Simulation summary

Calculations on the reaction O-H* + Ru(EtCp)2 → O-Ru(EtCp)* + EtCpH (Ru(EtCp)2 = bis(ethylcyclopentadienyl)ruthenium) at a full inhibitor layer of ethanol (bound by EtOH + OH* → C2H5O* + H2O; 5.4 per nm²) on amorphous Al2O3 with 7.2 OH per nm² (1.11 nm² cell, gas at 10 Pa) with transition-state theory on HSE06-D3(BJ)//r²SCAN+rVV10 (remark: not checked against measurements; a higher saddle may lie on the way; from a constrained structure, not a true saddle; one patch of a glass that a learned potential made; the slab has a lower form; with estimated vibrations) yield a log10 of the net rate per site in s⁻¹, ignoring competing reactions (150 °C) of -50.8, a log10 of the net rate per site in s⁻¹, ignoring competing reactions (250 °C) of -41.6 and a log10 of the net rate per site in s⁻¹, ignoring competing reactions (350 °C) of -35.3.
Calculations on cyclo[CCHCHCHCHCH] adsorbed on Al-terminated RuAl(100) precovered with 7.4 Al per nm² (1.07 nm² of surface per periodic cell) with rev-vdW-DF2 (remark: this method missed its lab check on clean surfaces) yield a formation energy (against CH4(g) and H2(g)) of 6.10 eV and a change in adsorption energy from the clean surface (positive if weaker) of -0.01 eV.
With DFT-PBEsol, we obtain for randomly placed interstitial H atoms in TiSi2 (Fddd) (2.9 per 100 lattice sites) a density of 4.16 g/cm³ and a volume change from the perfect crystal with as many sites (uncertain by 0.5 points or more) of 0.6 %.
Calculations on SiF(CH3)2* on W(110) with rev-vdW-DF2 yield a shortest bond from adsorbate Si to surface W of 2.56 Å, a shortest bond from adsorbate F to surface W of 2.33 Å, a longest C-Si bond length within the adsorbate of 1.91 Å and a Si-F bond length within the adsorbate of 1.73 Å.
With transition-state theory on ωB97M-V//r²SCAN+rVV10, we obtain for the reaction PH2(tBu) → PH(tBu)* + H* (opening one of the surface's Si-Si bonds; PH2(tBu) = (tert-butyl)phosphine) on Si(110), with one H on each top Si atom (1.25 nm² cell, gas at 10 Pa) (remark: r2SCAN+rVV10 missed its lab check on sticking probabilities) a Arrhenius activation energy of the reaction from the adsorbed state (250 °C) of 1.84 eV, a log10 of the rate constant of the reaction from the adsorbed state in s⁻¹ (250 °C) of -6.0, a log10 of the reverse rate constant in s⁻¹ (250 °C) of -1.3 and a log10 of the forward rate per site in s⁻¹, ignoring the reverse reaction (250 °C) of -14.9.
With r²SCAN+rVV10, we obtain for t-phase ZrO2 (P42/nmc) with 6.25% Fe (cation-site basis) and 1.56% compensating O vacancies (O-site basis) (zero pressure, one Zr30Fe2O63 SQS) (remark: not checked against measurements; the cell is held, and may deform if free) a mean optical permittivity of 5.16.
With r²SCAN+rVV10, we obtain for Br2 adsorbed on bare Ru(0001) (coverage 0.99 per nm², reacted: split into 2 × Br (on Ru), 1 Br-Br bond opened) a nonlocal dispersion term of the adsorption energy of -0.46 eV.
Calculations on the etch step (*O)2SiF2 + CH2F2(g) → (*O)SiF3 + *OCH2F (CH2F2 breaking the Si-O back bond; once the site has reacted with 1 HF) on amorphous SiO2 with a surface OH density of 4.1 nm⁻² (site: Si, initial bonds: F 1.57 Å, F 1.58 Å, O 1.60 Å, O 1.61 Å, bond broken: 1.61 Å, cell area: 1.45 nm²) with RPBE//r²SCAN+rVV10 (remark: not checked against measurements; one patch of a glass that a learned potential made; one site of one small amorphous model; the surface is metastable, as it has a lower form) yield an adsorption energy before reaction (negative if bound) of -0.06 eV, a reaction energy (from the separated reactants to the product) of -0.04 eV and a reaction energy (from the separated reactants to the product, at the best site found) of -0.12 eV.
With optB88-vdW//rev-vdW-DF2, we obtain for NbI4 (Cmc21) (remark: on a k-mesh that can miss the band edges) a theoretical band gap of 0.44 eV.
Calculations on the aqueous cleavage of the Si-O bond of Si((CH2)3NH2)(OH)2-OSiH3 (a cluster model of a low-k film or a silane's monolayer) by OH⁻ (3 further explicit waters, etchant at 1 mol/L, associative path) with ωB97M-V/C-PCM//B3LYP-D4 (remark: this method missed its lab check) yield a Gibbs energy barrier at 25 °C (largest rise from the reactants or any minimum reached first) of 56.6 kJ/mol and a log10 of the Eyring rate per bond in s⁻¹ (25 °C, 1 mol/L of etchant) of 2.9.
Calculations on a free-standing 1.09 nm thick (110) film of Ir (Fm-3m) (8 atomic layers, with 9.5 O atoms/nm² adsorbed in an ordered layer on the top face) with RPBE on rescaled r²SCAN geometries yield a density of states at the Fermi level (per atom of the conductor) of 1.30 states/(eV atom).
With hybrid DFT (HSE06), we obtain for Ta(Ge) in α-germanium monoselenide (remark: spin-orbit coupling matters here, and is left out; less sure for a partly filled d or f shell) a transition level above valence band (0/-1) of 1.04 eV and a transition level below conduction band (0/-1) of 0.33 eV.
Calculations on C on N's site next to C on N's site in Si2N2O (Cmc21) (charge +1, spin 1/2, about C1 symmetry) with PBEsol on HSE06 geometries (remark: this charge is never the stable one) yield a net spin on all the C atoms of 0.68 electrons, a net spin on all the N atoms of 0.16 electrons, a net spin on all the O atoms of 0.11 electrons and a net spin on all the Si atoms of 0.05 electrons.
With DFT (r2SCAN), we obtain for O interstitial defect in amorphous InGaZnO4, cooling rate = 3 K/ps (at a site where it rests at charge 0 as a peroxide ion, with O bonded to Ga at 2.04 Å, Zn at 2.13 Å, In at 2.27 Å, and O bonded to In at 2.16 Å, In at 2.20 Å) (remark: a learned potential made the glass; not checked against measurements, and a related check on crystals missed; the RPA puts such levels lower in energy; one site in one model; includes a lasting rearrangement of the glass) a transition level below conduction band (0/-2) of 0.63 eV.
Calculations on the dissociation step *Al(C2H5)3 → *Al(C2H5)2 + *C2H5 on the Al-terminated (001) facet of theta-phase CuAl2 with harmonic transition-state theory on RPBE//rev-vdW-DF2 (remark: the saddle has no imaginary mode on a rigid slab) yield a log10 of the forward rate constant in s⁻¹ (200 °C) of 8.6, a log10 of the forward rate constant in s⁻¹ (300 °C) of 9.1, a log10 of the forward rate constant in s⁻¹ (400 °C) of 9.5, a log10 of the backward rate constant in s⁻¹ (300 °C, per site at unit coverages) of 6.6 and a log10 of the reaction probability per collision from the gas (300 °C) of -9.2.
With CCSD(T)//ωB97X-D3(BJ), we obtain for formation of the ion–neutral complex SnH2⁺ from SnH2I by electron impact in the gas phase (other products: I + 2e⁻) (remark: not checked against measurements) a thermochemical threshold energy at 0 K of 9.38 eV.
With harmonic transition-state theory on optB88-vdW//rev-vdW-DF2, we obtain for the reaction Hf(N(CH3)2)2(NH)* + H* → Hf(N(CH3)2)(NH)* + HN(CH3)2* on Hf/N-terminated HfN(100) (remark: the same calculation in rev-vdW-DF2 missed its lab check on barriers; the program warned about an electronic state; the saddle is only one stage's, and another may be higher; DFT didn't follow the whole path) a log10 of the forward rate constant in s⁻¹ (200 °C, per site at unit coverages) of -13.1, a log10 of the forward rate constant in s⁻¹ (300 °C, per site at unit coverages) of -8.2, a log10 of the forward rate constant in s⁻¹ (400 °C, per site at unit coverages) of -4.8 and a log10 of the backward rate constant in s⁻¹ (300 °C, per site at unit coverages) of 1.8.
Calculations on ethanethiol adsorbed on clean Pd(111) (intact molecule, surface coverage 0.95 nm^-2) with vdW-DF2 (remark: the same calculation in r2SCAN+rVV10 missed its lab check) yield an adsorption energy (negative if bound) of -0.92 eV.
Calculations on the elementary step CH2NC* + * → CHNC* + H* on Rh(111) with optB88-vdW//rev-vdW-DF2 (remark: the same calculation in rev-vdW-DF2 missed its lab check) yield an activation barrier from the adsorbed reactant of 0.86 eV.
With PBE0-D3(BJ)//ωB97X-D3(BJ), we obtain for gaseous IrOF (name: fluorooxoiridium) (remark: not checked against measurements) a vertical ionization energy of 10.58 eV, an adiabatic ionization energy of 10.54 eV, a vertical electron affinity of 2.20 eV, an adiabatic electron affinity of 2.49 eV and an anion vertical detachment energy of 2.68 eV.
Calculations on a Zn atom (bonded to 5 O; 3.58 Å from the defect) at an O vacancy holding one H (charge +1; as H on metal; the missing O was bonded to 3 Ga; nearest metals Ga at 1.9 Å, Ga at 2.4 Å, Ga at 2.6 Å, Ga at 3.0 Å and Zn at 3.3 Å) in amorphous Ga-Zn oxide (Ga:Zn = 2:1) with DFT (r2SCAN) (remark: not checked against measurements; a learned potential made the glass; includes a lasting rearrangement of the glass; without the cell's charged background, about 0.2 eV higher per unit of positive charge; with the core hole its sign may differ) yield an initial-state Zn 1s binding-energy shift (relative to its element's mean in the defect-free film) of -0.49 eV and an initial-state Zn 1s binding-energy shift (relative to the same atom without the defect) of -0.30 eV.
Calculations on P21/c monoclinic ZrO2 with 6.25% Y and 3.12% Ce cation-site substitution and 1.56% compensating O-site vacancies (zero pressure, one Zr29Y2CeO63 SQS) with hybrid DFT (HSE06) (remark: not checked against measurements) yield a mean optical permittivity of 4.48.
With rev-vdW-DF2//r²SCAN+rVV10, we obtain for the reaction SiH2Cl2(g) → SiH2Cl* + Cl* (dissociative adsorption) at the two atoms of one dimer (bare Si and bare Si) on H-covered silicon (001) surface with 2×1 periodicity, apart from the reaction site, containing one Ge atom in the nearest like top-layer site not bonded to the reaction site (cell cross-section 2.36 nm² parallel to the surface) (remark: not checked against measurements) an adsorption energy before reaction (negative if bound) of -0.39 eV and a reaction energy (from the separated reactants to the product) of -2.17 eV.
With ωB97M-V//r²SCAN+rVV10, we obtain for the reaction [C6H5N]H* + HfCl4 → [C6H5N]HfCl3* + HCl at a full inhibitor layer of aniline (bound by aniline + OH* → C6H6N* + H2O; 2.3 per nm²) on hydroxylated (-111) surface of monoclinic ZrO2, with 4.5 bridging OH groups per nm² (cell footprint 1.33 nm²) (remark: not checked against measurements; a higher saddle may lie on the way; from a constrained structure, not a true saddle; the true top may be higher) a transition-state energy (relative to the separated reactants) of -0.53 eV and an activation barrier (from the adsorbed state) of 1.48 eV.